crystal; symmetry; system; theory; volume [Å³/atom]
Rb2LuF5; #63; no spin; DFT (PBE); 19
RbMnO2; #59; -; r2SCAN+U+rVV10; 14
NaRu4P4; #129; -; r2SCAN+rVV10; 16
EuSeO3; P-1; -; HSE06 hybrid DFT; 18